DFT results

We ran MACE-MPA-0 (machine-learned potential) on rhombohedral Sc2BiNiO6 (R3) and found that its lowest Γ-point phonon frequency excluding acoustic modes (imaginary reported as negative) is 128.9 cm-1.